Calculated properties

Formula  Symmetry  Case  Theory  Remark  min. internuclear distance [angstrom]
monoclinic AgSe  #15  -  DFT-LDA  -  2.530
ZrTiGe2Si2  C2  -  DFT (PBE)  -  2.633
monoclinic In4GaAlN6  #8  -  r2SCAN meta-GGA  -  1.893
monoclinic PdP2  #15  -  r2SCAN meta-GGA  -  2.208
monoclinic W3Ge2Si4  #12  -  DFT-LDA  -  2.556
tetragonal BaCdSbF  #129  (100)-oriented surface, slab thickness = 4.6 Å  DFT (PBE)  doubtful  2.560
In2GaAlP4  Cm  -  r2SCAN meta-GGA  -  2.357
monoclinic YNbO4  #13  -  DFT (PBE)  -  1.856